DFT results

At the r2SCAN+rVV10 level, a surface Al atom (bonded to 6 Al, and to 2 O of the adsorbate; 0.2 Å above the adsorbate-free surface's top heavy atom) beside reacted O3 (split into 3 × O (on Al)) on pristine aluminum (111) substrate (coverage = 0.91/nm2) (remark: other products may be lower) shows a lower end of the Al–Al bond-length range of 2.75 Å, a longest Al–Al bond length of 2.91 Å and a length of the Al-O bond to the adsorbed species of 1.82 Å.